First-principles data

AlIn$_{2}$As$_{2}$Sb (P3m1, no. 156) by DFT-PBEsol -> volume 28.5 Å³/atom
Ga$_{2}$NP (P-3m1, no. 164), 3 GPa by DFT (r2SCAN) -> density of states within about 0.2 eV of the Fermi level 0.255 states/eV per atom
Ni$_{4}$YGd$_{3}$Sb$_{4}$ (P-43m, no. 215), 12 GPa by DFT-PBEsol -> hole mass (harmonic mean over directions) 0.285 m_e, largest spin moment on one atom 6.887 μB
AlSc$_{2}$N$_{3}$ (C2/m, no. 12) by DFT (LDA) -> formation energy -2.00 eV/atom
Cd2HgS2Se (Imm2) by DFT-PBE -> volume 27.5 Å³/atom
MoNb$_{5}$N$_{6}$ (Amm2, no. 38), under uniaxial strain of +2% in the [010] direction, other dimensions fixed by DFT-PBE -> density of states within about 0.4 eV of the Fermi level 0.242 states/eV per atom, energy relative to the unstrained cell 7.117 meV/atom, uniaxial stress, positive in tension 10.90 GPa
delafossite PdCoO2 (R-3m) by DFT (LDA) -> mean Fermi velocity 4.002 10⁵ m/s
FeMnC$_{2}$O$_{6}$ (R-3, no. 148) by PET-OMat-S (machine-learned potential) -> bulk modulus 101 GPa
zinc-blende indium(III) phosphide (F-43m, no. 216), -0.75% [110] uniaxial strain by DFT (r2SCAN) -> density 4.720 g/cm³, mean distance to the nearest neighbour 2.552 Å, shortest distance from P to its first shell of neighbours 2.552 Å, longest distance from P to its first shell of neighbours 2.556 Å, mean transverse strain 0.198 %; vs lab value: unstrained InP (zincblende, F-43m): density 4810 kg/m³, or 4.81 g/cm³ (298 K)
Ti$_{3}$ZrO$_{8}$ (Cm, no. 8), sheared by +3% between the [001] and [010] axes by DFT-PBE -> shear stress 1.439 GPa
SnSc$_{2}$SrO$_{6}$ (R32, no. 155) by hybrid DFT (HSE06) -> computed smallest direct gap 2.935 eV
Sc$_{2}$CS (P3m1, no. 156), under biaxial strain of -0.75% in the (0001) plane by DFT (r2SCAN) -> computed smallest direct gap 1.508 eV